First-principles data

[HSE06] YScAu2Ga2, (11-20) film, about 9 Å thick: work function = 4.3 eV
[r2SCAN+D3(BJ)] Ta5S8 in #12, atomically thin sheet, layer count 2: work function = 5.9 eV
[r2SCAN] Mg4Pd5Bi(1 0 1) slab in #123, 9.5 Å thick: work function = 3.8 eV
[AM05] RhPtCu4(1 0 1) slab in #123, 10.5 Å thick: work function = 4.5 eV
[r2SCAN+SOC] CuSnSb2(1 1 0) slab in #122, 10.9 Å thick: work function = 4.7 eV
[vdW-DF2] Ir7Rh2 in P-31m, (11-20) surface, 7.0 Å film: work function = 5.1 eV
[HSE06] Ag7Cu(1 0 0) slab in #65, 7.8 Å thick: work function = 4.1 eV
[PBEsol] Nb2Co7, thin (001)-oriented layer, thickness of about 12 Å, with substitution of the outermost Co by Ni: work function = 5.0 eV
[r2SCAN+D3(BJ)] ThBrCl in P21/m, sheet, 2 layers: work function = 4.8 eV
[N12] WOF3, Ta substituting for W in a sheet, 1 in 4: work function = 5.8 eV
[r2SCAN] TiMo3(0 1 0) slab in #71, 4.4 Å thick: work function = 4.4 eV
[HSE06] Au5Zn4Ge(1 1 0) slab in #123, 6.8 Å thick: work function = 4.7 eV
[r2SCAN] LaNiGe(1 0 0) slab in #129, 8.4 Å thick: work function = 2.8 eV
[PBEsol] PuOs2Si2(1 0 0) slab in #139, 6.1 Å thick: work function = 4.4 eV
[GAM] Ni2AgAl3(11-20) slab in #156, 4.2 Å thick: work function = 4.3 eV
[r2SCAN+D3(BJ)-ATM] Na2TaVSe4(11-20) slab in #187, 5.2 Å thick: work function = 4.1 eV
[SCAN+rVV10] Ag4Cu3(0 0 1) slab in #12, 22.6 Å thick (remark: doubtful): work function = 4.3 eV
[rev-vdW-DF2] Hf3ZrS4Te4 in #6, atomically thin sheet, 1L: work function = 5.1 eV
[HISS] MnGaSn, thin (001)-oriented layer, thickness of about 12 Å, with substitution of the outermost Sn by Ge (remark: doubtful): work function = 4.8 eV
[PBEsol] Ba2Pt3Zn6(10-10) slab in #189, 6.8 Å thick: work function = 2.8 eV
[r2SCAN+rVV10] Ru2PtNiAl4(1 1 0) slab in #123, 10.6 Å thick: work function = 5.0 eV
[HSE06] Pd3In(3 1 1) slab in #221, 4.8 Å thick: work function = 4.6 eV
[r2SCAN] Ru2CoAl3(1 0 0) slab in #129, 4.1 Å thick (remark: doubtful): work function = 4.6 eV
[HSE06] Nb2Rh(1 0 0) slab in #140, 12.4 Å thick: work function = 3.8 eV
[r2SCAN] Mg3Au2Ag2(0001) slab in #166, 20.1 Å thick (remark: doubtful): work function = 3.8 eV
[HSE06] RuRh8(1 0 0) slab in #139, 4.0 Å thick: work function = 3.9 eV
[r2SCAN] MgAgF4(0 0 1) slab in #14, 8.1 Å thick: work function = 7.1 eV
[r2SCAN+rVV10] silicon monotelluride in #164, atomically thin sheet, layer count 2: work function = 3.9 eV
[r2SCAN+SOC] CuInSn(11-20) slab in #166, 4.5 Å thick: work function = 4.2 eV
[rVV10] NbGeTe4 in #36, atomically thin sheet, 1L: work function = 4.6 eV
[PBEsol] layered LiRhO2(11-20) slab, 6.1 Å thick: work function = 4.4 eV
[PBEsol] ZrVAg(1 0 0) slab in #129, 10.7 Å thick: work function = 3.7 eV